Simulation summary

formula & symmetry & method & formation enthalpy [eV atom⁻¹] \\
\hline
HfRuRhGa & F-43m & PBEsol & -0.83 \\